Crystal	Space group	System	Method	Result	expt.
AgSrI	Pnma	-	DFT-r2SCAN	crystal density 5.40 g/cm³; formation energy with respect to competing phases 216 meV atom⁻¹; atomization energy per atom 2.88 eV per atom	-
Br6Cs2Pt	Fm-3m, #225	no spin	DFT-PBE	crystal density 4.62 g/cm³; atomization energy per atom 2.76 eV per atom	-
K2O3Rb2	Pmmm, #47	-	r2SCAN+rVV10	crystal density 3.23 g/cm³; formation energy with respect to competing phases 32 meV atom⁻¹; atomization energy per atom 2.89 eV per atom	-
Ni3O8Sr2	R-3m, #166	-	r2SCAN+rVV10	crystal density 5.08 g/cm³; formation energy with respect to competing phases 151 meV atom⁻¹; atomization energy per atom 4.80 eV per atom	-
BaO6Sb2	P-31m, #162	-	DFT-PBE	crystal density 5.39 g/cm³; formation energy with respect to competing phases -179 meV atom⁻¹; atomization energy per atom 4.75 eV per atom	-
FOV	Pna2_1, #33	-	r2SCAN+rVV10	crystal density 4.49 g/cm³; formation energy with respect to competing phases 58 meV atom⁻¹; atomization energy per atom 5.84 eV per atom	FOV (rutile, P42/mnm): density = 4.41 g/cm³ (X-ray density, X-ray cell)
Ir2LaMgSi	P4/nmm, #129	-	DFT-PBE	crystal density 9.86 g/cm³; atomization energy per atom 5.58 eV per atom; density of states at the Fermi level 0.54 per eV per atom	-
layered antiperovskite Br3Li7O2	I4/mmm, #139	-	DFT-r2SCAN	crystal density 3.18 g/cm³; formation energy with respect to competing phases 23 meV atom⁻¹; atomization energy per atom 3.57 eV per atom	-